When a Sn_Ga⁰ center in SnGa2ZnO6 (space group No. 164) (40-atom supercell, referenced to the pure elements) is calculated with optPBE-vdW (remark: doubtful), the formation energy E_f is 1.7 eV. We ran r²SCAN+rVV10 on Mn4WNb5 (space group No. 123) and found that its DOS within ~0.2 eV of EF is 0.521 states/eV per atom. When epsilon′-iron monohydride(11-20) (3.9 Å slab) is calculated with PBEsol, the electron work function is 3.9 eV. We ran HSE06 on V2HfH4 (space group No. 88) and found that its DOS within ~0.4 eV of EF is 0.321 states/eV per atom. When a Mn_Al center (site 2 of 3) in Al3Ga5N7P (space group No. 8) (1 of 6 replaced) is calculated with r2SCAN (remark: doubtful: the moment doesn't fit the electron count, so bands are partly filled on this k-mesh), the net spin magnetisation per cell is 4.406 μ_B and the largest local magnetic moment (spin contribution) is 3.968 μ_B. When a Ti_Mn⁰ center in Rh2MnTi3 (space group No. 123) (24-atom supercell, referenced to the pure elements) is calculated with LDA (remark: doubtful: it includes the strain energy of another functional's geometry), the formation energy E_f is 0.7 eV. We ran PBEsol on Pd3La2Si3 (space group No. 59) and found that its DOS within ~0.4 eV of EF is 0.608 states/eV per atom. When AlGaP2(001) (space group No. 10) (6.5 Å slab) is calculated with r2SCAN, the surface energy σ is 0.7 J/m^2. When GaIn4P4As (space group No. 119) is calculated with PBEsol+D3, the conduction-band effective mass is 0.05 m₀. We ran r²SCAN+rVV10 on a V_F⁰ center (3-fold site) in ZnSr2BaF8 (space group No. 10) (36-atom supercell) and found that its theoretical maximum gap around the Fermi energy is 3.766 eV and its theoretical ε(lowest unoccupied) − ε(highest occupied) is 0.967 eV. When a W_Pd⁰ center (site 4 of 5) in Pd14MnW (space group No. 123) (32-atom supercell) is calculated with r2SCAN, the DOS within ~0.4 eV of EF is 0.825 states/eV per atom, the spin polarization near the Fermi level is -0.82 %, the net spin magnetisation per cell is 7.99 μ_B and the largest local magnetic moment (spin contribution) is 4.138 μ_B. We ran r2SCAN on MnCs2Br6 (space group No. 225) and found that its ΔEf is -1.6 eV/atom.